Simulation summary

## BiInTa2O8 (P-1), at 300 K
r2SCAN meta-GGA results
third-order force as a percentage of the second-order force for classical thermal displacements: 14
percent 4-phonon contribution to τ⁻¹ of heat-carrying phonons: 13
percentage contribution of tunneling to thermal conductivity: 27